1. ordered Zn0.2Cd0.8S0.4Se0.6 in Imm2: DFT (LDA) hole mass (harmonic mean over directions) 0.175 m_e
2. magnesium tin zinc oxide (Mg4SnZnO6) in C2/m: DFT (PBEsol) hole mass (harmonic mean over directions) 2.188 m_e, shear modulus (Hill average) 46.00 GPa, Young's modulus (Hill average) 123.9 GPa, Poisson's ratio (Hill average) 0.347, longitudinal speed of sound in a polycrystal 6.315 km/s
3. LiAuH2 in R-3m: SCAN hole mass (harmonic mean over directions) 0.109 m_e
4. Ca2SeH2 in P-3m1: optB88-vdW hole mass (harmonic mean over directions) 0.484 m_e
5. CsInC2S6 in R-3: mBJ hole mass (harmonic mean over directions) 1.855 m_e
6. Au2Bi2O2SSe in P4mm: BEEF-vdW (remark: doubtful: the gap is so narrow that the bands may be inverted) hole mass (harmonic mean over directions) 0.407 m_e
7. silver cadmium zirconium oxide (Ag2CdZrO4) in I-4: optB86b-vdW (remark: doubtful: the gap is so narrow that the bands may be inverted) hole mass (harmonic mean over directions) 2.267 m_e
8. Li2SnO3 (lithium metastannate) in Cmc2_1: DFT (PBEsol) hole mass (harmonic mean over directions) 1.278 m_e, shear modulus (Hill average) 27.76 GPa, Young's modulus (Hill average) 72.24 GPa, Poisson's ratio (Hill average) 0.301, longitudinal speed of sound in a polycrystal 4.829 km/s